{"formula": "SiH3CH3* on Si-terminated tetragonal MoSi2(112) with Mo* preadsorbed at 19.4 nm⁻²", "case": "slab cell with a surface area of 1.24 nm²", "xc": "rev-vdW-DF2", "remark": "an adsorbed state may be short-lived; it may split as it lands", "shortest bond from adsorbate Si to surface Mo [Å]": 2.74, "shortest bond from adsorbate H to surface Mo [Å]": 1.80, "C-H bond length within the adsorbate [Å]": 1.10, "C-Si bond length within the adsorbate [Å]": 1.89, "longest Si-H bond length within the adsorbate [Å]": 1.84}